formula	space group	system	theory	remark	result
Sc8AgAu3Hg2Al2	Cm	-	HSE06 hybrid DFT	-	DOS within ~0.4 eV of EF 0.512 states/eV per atom; formation energy referenced to the R-3m phases of Sc4Ag2HgAl and Sc4Au2HgAl -1.798 meV per atom
Y2RhZn6	P-3m1	(11-20) surface, 8.4 Å film	r2SCAN meta-GGA	-	⟨dNN⟩ 2.598 Å; film thickness (nucleus to nucleus) 8.039 Å; minimum interatomic distance 2.465 Å
Hf2TiNi4Ge4	Immm	V_Ge (q = 0) defect (9-fold site), 33-atom simulation cell	HSE06 hybrid DFT	-	DOS within ~0.4 eV of EF 0.263 states/eV per atom
Cs3K2LiBi2	R-3m	-	HSE06 hybrid DFT	-	cell volume per atom 45 Å^3/atom
Ga2Al4AsSb5	Pmm2	Pb_Ga defect, 1 of 8 replaced	LAK	doubtful: it includes the strain energy of another functional's geometry	substitution energy 1.3 eV
Cs2Sr4BiSbO10	C2/m	-	DFT (PBEsol)	-	compression modulus 90 GPa
delafossite PdCoO2	-	Co_Pd (q = 0) defect, 28-atom simulation cell, with respect to the elemental phases	DFT (PBEsol)	doubtful	E_f 0.5 eV
BaLaCuS3	Pnma	Pb substituting for Cu, 1 in 8	AM05	doubtful: it includes the strain energy of another functional's geometry	substitution energy 2.7 eV